Calculated properties

Cu2InGaSe4 [I-4], (102) surface, ending in Se over Cu2InGaSe2, from the bulk band edges by HSE06 => conduction band minimum below the vacuum level 4.56 eV
Sr2ZnBiN [P21/m], (100) surface, ending in N over 2 Sr, from the bulk band edges by r2SCAN+rVV10 => conduction band minimum below the vacuum level 1.58 eV
BaO3 [Aea2], (010) surface, ending in O over BaO, from the bulk band edges by HSE06 => conduction band minimum below the vacuum level 1.23 eV
LaAsS3 [Pna21, orthorhombic], (010) surface plane, S-terminated, with 2 S beneath, from the bulk band edges by r2SCAN => conduction band minimum below the vacuum level 3.24 eV
anatase TiO2 [I41/amd], (001) surface, ending in O over Ti, from the bulk band edges by HSE06 => conduction band minimum below the vacuum level 4.27 eV [expt.: TiO2 (anatase, I41/amd): electron affinity = 3.9 eV]
scheelite LuNbO4 [I41/a], (001) surface, ending in 2 O over LuNb, from the bulk band edges by HSE06 => conduction band minimum below the vacuum level 3.25 eV
Mg2PdF8 [C2/m, monoclinic], (021) surface plane, F-terminated, with MgF2 beneath, from the bulk band edges by HSE06 => conduction band minimum below the vacuum level 7.14 eV
PbTe2 [Pa-3, cubic], (110) surface plane, Te-terminated, with Pb (out of Pb2Te2) and Te beneath, from the bulk band edges by HSE06 => conduction band minimum below the vacuum level 3.71 eV